Sc6MgIr5 [Immm] | DFT (r2SCAN) (remark: with most of the surface rearranged) | elongation of the equilibrium shape 1 | flatness of the equilibrium shape 1.04 | share of the equilibrium shape on its main form of face 21 % | mean surface energy of the equilibrium shape 1.677 J/m² | formation energy of a 5 nm particle -0.739 eV per atom | sphericity of the equilibrium shape 0.96
CaVO2 [R-3m] | r2SCAN+rVV10 | elongation of the equilibrium shape 1 | flatness of the equilibrium shape 1.03 | mean surface energy of the equilibrium shape 1.24 J/m² | formation energy of a 5 nm particle -2.661 eV per atom | sphericity of the equilibrium shape 0.81
Zr5Pb2C3 [R-3m] | DFT (r2SCAN) | elongation of the equilibrium shape 1.03 | flatness of the equilibrium shape 1 | share of the equilibrium shape on its main form of face 36.9 % | mean surface energy of the equilibrium shape 1.65 J/m² | formation energy of a 5 nm particle -0.621 eV per atom | sphericity of the equilibrium shape 0.92
InVO4-I | DFT (r2SCAN) | elongation of the equilibrium shape 1.56 | flatness of the equilibrium shape 1.03 | share of the equilibrium shape on its main form of face 75 % | mean surface energy of the equilibrium shape 0.511 J/m² | formation energy of a 5 nm particle -2.190 eV per atom | sphericity of the equilibrium shape 0.78
Li9Mg3Zn2 [Immm] | r2SCAN+rVV10 (remark: with most of the surface rearranged) | elongation of the equilibrium shape 1.04 | flatness of the equilibrium shape 1.01 | share of the equilibrium shape on its main form of face 26 % | mean surface energy of the equilibrium shape 0.683 J/m² | formation energy of a 5 nm particle 0.056 eV per atom | sphericity of the equilibrium shape 0.96
Sc2InSe [P63/mmc] | r2SCAN+rVV10 | elongation of the equilibrium shape 1.6 | flatness of the equilibrium shape 1 | share of the equilibrium shape on its main form of face 50 % | mean surface energy of the equilibrium shape 1.02 J/m² | formation energy of a 5 nm particle -0.965 eV per atom | sphericity of the equilibrium shape 0.92
SrMg2As2 [P-3m1] | r2SCAN+rVV10 | elongation of the equilibrium shape 1.078 | flatness of the equilibrium shape 1 | share of the equilibrium shape on its main form of face 89 % | mean surface energy of the equilibrium shape 0.69 J/m² | formation energy of a 5 nm particle -1.008 eV per atom | sphericity of the equilibrium shape 0.84
GeSi2Se6 [C2/c] | r2SCAN+rVV10 | elongation of the equilibrium shape 1.19 | flatness of the equilibrium shape 1.404 | mean surface energy of the equilibrium shape 0.42 J/m² | formation energy of a 5 nm particle -0.291 eV per atom | sphericity of the equilibrium shape 0.90